With optB88-vdW, we obtain for the (010) facet of GaCu$_2$CaGe (Imm2) (12.2 Å film) an average DOS within approximately ±0.2 eV of the Fermi level of 0.494 states/eV per atom. Calculations on the (100) facet of Y$_2$LaMg$_5$ (I4/mmm) (7.9 Å film) with r2SCAN meta-GGA yield an average DOS within approximately ±0.2 eV of the Fermi level of 1.035 states/eV per atom. Calculations on the (10-10) facet of Sn$_2$In$_3$PtY$_3$ (P-62m) (19.5 Å film) with HSE06 hybrid DFT yield an average DOS within approximately ±0.2 eV of the Fermi level of 0.321 states/eV per atom. With r2SCAN meta-GGA, we obtain for the (0001) facet of hexagonal close-packed tin (16.0 Å film) an average DOS within approximately ±0.2 eV of the Fermi level of 0.551 states/eV per atom. Calculations on the (101) facet of Al$_3$Co$_2$Fe (P4/mmm) (8.0 Å film) with r2SCAN meta-GGA (remark: doubtful) yield an average DOS within approximately ±0.2 eV of the Fermi level of 0.395 states/eV per atom, a spin polarization near the Fermi level of -23.31 % and a maximum atom-resolved spin moment of 2.643 μB. Calculations on a nanosheet of Ti$_2$HfTe$_6$ (P-31m) (4 layers) with HISS yield an average DOS within approximately ±0.2 eV of the Fermi level of 0.197 states/eV per atom. Calculations on Mo$_2$VTi$_2$ (R-3m) with GAM yield an average DOS within approximately ±0.2 eV of the Fermi level of 1.301 states/eV per atom. With TM, we obtain for GaAgMgBa (R3m) an average DOS within approximately ±0.2 eV of the Fermi level of 0.677 states/eV per atom and a Fermi-surface average of v$_F$ of 3.368 10⁵ m/s. Calculations on TaRu3Ge2 (P4/mmm) with HSE12 yield an average DOS within approximately ±0.2 eV of the Fermi level of 0.414 states/eV per atom. With DFT (PBEsol), we obtain for the (010) surface of FeCoSi (Pnma) (3.7 Å film) an average DOS within approximately ±0.2 eV of the Fermi level of 0.997 states/eV per atom, a spin polarization near the Fermi level of -33.33 % and a maximum atom-resolved spin moment of 2.340 μB. Calculations on the (100) surface of Tc2P3 (C2/m) (20.4 Å film) with rVV10 yield an average DOS within approximately ±0.2 eV of the Fermi level of 0.393 states/eV per atom. With r2SCAN meta-GGA, we obtain for the (11-20) facet of TiZr$_2$HfN$_4$ (P-6m2) (7.7 Å film) an average DOS within approximately ±0.2 eV of the Fermi level of 0.470 states/eV per atom.